Simulation summary

NaAgLiRhH6 (P3m1) was studied in LDA (remark: doubtful: the cell and its end members may not have kept one structure), where its mixing enthalpy with respect to P-3m1 Na2LiRhH6 and P-3m1 Ag2LiRhH6 equals 9.038 meV per atom.